Computed values

compound & space group & system & method & remark & result \\
\hline
Sr2Mg2SiGe & P4mm & neutral Sr vacancy (next to 4 Ge, 4 Mg and 1 Si), 24-atom cell, from the pure elements & HSE06 & doubtful: it includes the strain energy of another functional's geometry & formation enthalpy 2.87 eV \\
ScZrTi$_2$P$_2$ & I4mm, tetragonal & neutral $\mathrm{Ti_{i}}$, supercell of 30 atoms & r2SCAN & - & density of states within about 0.4 eV of the Fermi energy 0.721 states/eV per atom \\
ordered Sn$_{0.125}$Si$_{0.875}$ & P2$_1$/m, monoclinic & $\mathrm{Ga_{Sn}}$, 1 out of 8 & GFN1-xTB (tight binding) & - & density of states within about 0.4 eV of the Fermi energy 0.130 states/eV per atom \\
Ca$_2$TaIr$_4$Si$_3$ & P$\bar{4}$m2, tetragonal & - & r2SCAN & - & density of states within about 0.4 eV of the Fermi energy 0.487 states/eV per atom \\
Na2CN2 & C2/m & (010) surface, 9.9 Å film & HSE06 & - & ionization potential 5.03 eV \\
WRh$_2$Co & - & (100)-oriented film, ~8 Å thick ({0001} of the parent hexagonal lattice), outermost Co replaced by Mo & LDA & - & density of states within about 0.2 eV of the Fermi energy 1.073 states/eV per atom; largest atomic spin magnetic moment 0.001 μB \\
Sc2Ge & P4/nmm & (001) surface, 22.3 Å film & HSE06 & - & density of states within about 0.2 eV of the Fermi energy 0.294 states/eV per atom \\
NbCr & Pm-3m & - & PBEsol+SOC & - & density of states within about 0.2 eV of the Fermi energy 0.858 states/eV per atom \\
tetragonal gadolinium niobate & - & (0 0 1) facet, 11.0 Å thick film & PBEsol & - & electron affinity χ 4.09 eV \\
Pt$_3$Au & R$\bar{3}$m, rhombohedral & - & r²SCAN+SOC & - & density of states within about 0.4 eV of the Fermi energy 1.028 states/eV per atom \\
BaLaZn$_2$Si$_2$ & P$\bar{3}$m1, trigonal & - & vdW-DF2 & - & density of states within about 0.4 eV of the Fermi energy 0.524 states/eV per atom \\
ordered PtSe$_{1.5}$Te$_{0.5}$ & - & neutral $\mathrm{Vac_{Pt}}$ (next to 5 Se and 1 Te) in a sheet, 24-atom cell, chemical potentials of the pure elements & LDA & doubtful: it includes the strain energy of another functional's geometry & formation enthalpy 2.49 eV \\
KMnF3 & I4/mcm & Ga substituting for Mn, 1 in 8 & MS-PBEl & - & net spin magnetisation per cell 4 μB; largest atomic spin magnetic moment 4.570 μB \\
CdMnBr$_4$ & R$\bar{3}$m, rhombohedral & neutral $\mathrm{Vac_{Br}}$ (next to 3 Cd), supercell of 24 atoms & HSE06 & doubtful: the moment doesn't fit the electron count, so bands are partly filled on this k-mesh & theoretical largest energy gap near the Fermi level 1.780 eV; theoretical energy of the lowest unoccupied state relative to the highest occupied state 0.000 eV; net spin magnetisation per cell 20.5 μB; largest atomic spin magnetic moment 4.576 μB \\
Rb$_2$NaP & P6$_3$/mmc, hexagonal & (10$\bar{1}$0) facet, 13.7 Å thick film & PBEsol & - & theoretical band gap 0.00 eV \\
CrFeRh$_{14}$ & P4/mmm, tetragonal & neutral $\mathrm{Fe_{Rh}}$ (site 2 of 5), supercell of 32 atoms & r²SCAN+rVV10 & - & density of states within about 0.4 eV of the Fermi energy 1.121 states/eV per atom; spin polarization near E$_F$ 12.88 %; net spin magnetisation per cell 13.66 μB; largest atomic spin magnetic moment 3.432 μB \\
Ti$_2$Ga & I4/mmm, tetragonal & neutral $\mathrm{Ti_{Ga}}$, supercell of 27 atoms & HSE06 & - & density of states within about 0.4 eV of the Fermi energy 0.511 states/eV per atom \\
LuScB$_2$O$_6$ & R$\bar{3}$, rhombohedral & - & SCAN & doubtful: it includes the strain energy of another functional's geometry & ΔH$_{mix}$ relative to LuBO$_3$ (R$\bar{3}$c) and ScBO$_3$ (R$\bar{3}$c) -2.036 meV per atom \\
gallium niobate & C2/m, monoclinic & $\mathrm{S_{O}}$ (site 1 of 4), 1 out of 24 & HSE06 & - & unit-cell parameter a 12.92 angstrom; lattice parameter b 3.764 angstrom; lattice parameter c 6.653 angstrom; mean dopant-site bond length (CN = 2) 2.255 angstrom; relative change in volume per atom 3.329 % \\
Zr$_2$Cu$_3$Ga & Fmmm, orthorhombic & - & r²SCAN-L & - & density of states within about 0.4 eV of the Fermi energy 0.704 states/eV per atom \\
Mg$_3$HgZn$_2$S$_6$ & Cm, monoclinic & $\mathrm{In_{Mg}}$ (site 2 of 3), 1 out of 9 & r2SCAN & - & theoretical largest energy gap near the Fermi level 1.950 eV; theoretical energy of the lowest unoccupied state relative to the highest occupied state 0.000 eV \\
pentatungsten trisilicide & C2/c, monoclinic & $\mathrm{Cd_{W}}$ (6-fold site), 1 out of 20 & HSE06 & - & ΔE$_{sub}$ 3.17 eV \\
HfNb$_2$Se$_6$ & - & $\mathrm{Ta_{Nb}}$ in a sheet, 1 out of 6 & PBEsol & doubtful: the cells may differ in a second way, such as a distortion that only some of them made, so their differences needn't come from the stated change & ΔE$_{sub}$ -0.07 eV \\
Hf4AuC2P & P-6m2 & (11-20) surface, 5.0 Å film & r2SCAN & - & density of states within about 0.2 eV of the Fermi energy 0.576 states/eV per atom \\
Ba2Zn & I4/mcm & - & LDA & - & formation energy from the elements 0.01 eV/atom \\
ScAgTe$_2$ & P$\bar{4}$2$_1$m, tetragonal & (1 0 1) facet, 15.1 Å thick film & PBEsol & - & theoretical lowest direct bandgap 0.764 eV \\
Ca$_3$AuIn$_3$Ge$_2$ & P31m, trigonal & neutral $\mathrm{Au_{Ge}}$, 27-atom cell, chemical potentials of the pure elements & HSE06 & doubtful: it includes the strain energy of another functional's geometry & formation enthalpy -0.30 eV \\
CsRbTlSb & Imm2, orthorhombic & - & HSE06 & doubtful: it includes the strain energy of another functional's geometry & formation energy from the elements -0.35 eV/atom \\
Y2TaPd9 & P4/mmm & neutral B interstitial, 24-atom cell & r2SCAN & - & maximum host-atom displacement 0.083 angstrom \\
Pd$_2$NiTe$_6$ & P$\bar{3}$1m, trigonal & (10$\bar{1}$0) facet, 11.9 Å thick film & SOGGA & - & work function 4.61 eV \\
millerite (nickel(II) sulfide) & - & (11$\bar{2}$0) facet, 9.4 Å thick film & PBEsol & - & γ$_{surf}$ 0.81 J m⁻² \\
Sc$_2$PdAu & P4/mmm, tetragonal & (1 1 0) facet, 7.0 Å thick film & r²SCAN+SOC & - & work function 3.49 eV \\